{"compound": "Al₂Ga₂InAs₅", "space_group": "R3m", "method": "GGA-PBEsol", "atomic volume [A^3/atom]": 23.9}
{"compound": "TaTiSi₂", "space_group": "R3̄m", "method": "GGA-PBE", "atomic volume [A^3/atom]": 16.8}
{"compound": "NiCoO₃", "space_group": "R3c", "method": "SevenNet-l3i5 (machine-learned potential)", "atomic volume [A^3/atom]": 9.2}
{"compound": "PtIr₃", "space_group": "Pm3̄m", "method": "GGA-PBEsol", "atomic volume [A^3/atom]": 14.3}